With PBEsol, we obtain for a (001) slab of Ta$_6$Mo (C2/m, monoclinic) (slab thickness = 21.7 Å) a WF of 3.85 eV.
With PBE, we obtain for a (11$\bar{2}$0) slab of hexagonal MnCoGe (P6$_3$/mmc, hexagonal) (slab thickness = 6.1 Å) a WF of 4.65 eV.
Calculations on a (10$\bar{1}$0) slab of Ti$_3$CN$_2$ (P$\bar{3}$m1, trigonal) (slab thickness = 7.9 Å) with PBE yield a WF of 3.90 eV.
With PBE, we obtain for a (001) slab of orthorhombic MnP (Pnma, orthorhombic) (slab thickness = 11.7 Å) a WF of 4.94 eV.
With RPBE, we obtain for a (110) slab of α-Cr (slab thickness = 16.1 Å) (remark: doubtful) a WF of 4.40 eV. In experiments on Cr (α, bcc, Im-3m), the work function is 4.5 eV.
With PBE, we obtain for the (010) surface of Ni2GeSi (Pmn21) (16.0 Å film) a WF of 4.64 eV.
Calculations on a (010) slab of W$_3$MoSi$_8$ (Cmmm, orthorhombic) (slab thickness = 3.9 Å) with PBEsol yield a WF of 4.48 eV.
With r²SCAN+D3(BJ), we obtain for the (001) surface of In (I4/mmm) (6.7 Å film) (remark: doubtful) a WF of 4.28 eV. Experimentally, In (I4/mmm) has a work function of 4.2 eV.
Calculations on a (111) slab of Al (Fm$\bar{3}$m, cubic) (slab thickness = 11.7 Å) with WC yield a WF of 4.14 eV. Experimentally, it has a work function of 4.25 eV (single crystal, (111) face, clean surface).
Calculations on a (110) slab of MoGeSi (I4mm, tetragonal) (slab thickness = 9.2 Å) with revPBE yield a WF of 4.20 eV.
With PBE, we obtain for a sheet of Cr$_2$SeTe (P4mm, tetragonal) (3 monolayers) (remark: doubtful) a WF of 3.82 eV.
Calculations on a (110) slab of L10 TiAl (slab thickness = 12.0 Å) with PBEsol yield a WF of 4.12 eV.
Calculations on a (010) slab of W$_3$Mo (Immm, orthorhombic) (slab thickness = 6.7 Å) with r2SCAN yield a WF of 4.88 eV.
Calculations on a (110) slab of Mn$_3$Si (Fm$\bar{3}$m, cubic) (slab thickness = 6.0 Å) with revPBE (remark: doubtful) yield a WF of 4.31 eV.
With r2SCAN, we obtain for a (10-10) film of TaNb$_2$N$_3$ (thickness ≈ 7 Å, indexed as {11-20} in the underlying hexagonal cell) a WF of 4.29 eV.
Calculations on a (0001) slab of C40 TaSi$_2$ (slab thickness = 6.6 Å) with PBE yield a WF of 4.37 eV. When TaSi2 (P6222) is measured, the work function is 4.71 eV (298 K).